Simulation summary

r²SCAN gives YPdCu4 [F-43m] a Drude plasma energy ħΩ_p of 4.74 eV, a square root of the mean-square Fermi velocity of 4.22 ×10⁵ m/s and a product of resistivity and mean free path of 11.3 ×10⁻¹⁶ Ω m².
r²SCAN predicts that Ir5CuZn6 [Cmmm, No. 65] has a width of the photon-energy range with hyperbolic dispersion of 0.00 eV and an absorptive part ε_2 of the interband dielectric function averaged from 800 to 2500 nm of 32.